DFT results

We ran scalar-relativistic ωB97M-V on the W–Bi pair (neutral atoms, isolated) (lowest electronic state found, relative to the separated-atom limit) (remark: not checked against measurements; lacks spin-orbit coupling, which matters here) and found that its interaction energy (1.2 Å apart) is 152.6 eV, its interaction energy (1.3 Å apart) is 101.6 eV, its interaction energy (1.4 Å apart) is 67.75 eV, its interaction energy (1.5 Å apart) is 45.37 eV, its interaction energy (1.6 Å apart) is 29.55 eV and its interaction energy (1.8 Å apart) is 11.35 eV.
We ran scalar-relativistic Hartree-Fock on the Co–Lu pair (neutral atoms, isolated) (lowest electronic state found, relative to the separated-atom limit) (remark: not checked against measurements) and found that its interaction energy (0.3 Å apart) is 10468.7 eV, its interaction energy (0.35 Å apart) is 6928.8 eV, its interaction energy (0.4 Å apart) is 4665.0 eV, its interaction energy (0.45 Å apart) is 3227.3 eV, its interaction energy (0.5 Å apart) is 2297.8 eV and its interaction energy (0.6 Å apart) is 1230.7 eV.